Within r2SCAN, LiTi5N6 [C2/m, #12] is found to have a shear modulus of 199 GPa and a Young's modulus of 478 GPa.

Within r2SCAN, ZnV7O17 [P-1, #2] is found to have a formation energy of -2.5 eV per atom.

Within r²SCAN+U, La8Ni3CoO16 [C2/m, #12] is found to have a volume of 14 Å³ per atom.

V_S^× in In3SbS2 [Pmn21, #31] (S-rich) was studied in r²SCAN+rVV10, where its formation energy equals 1.6 eV.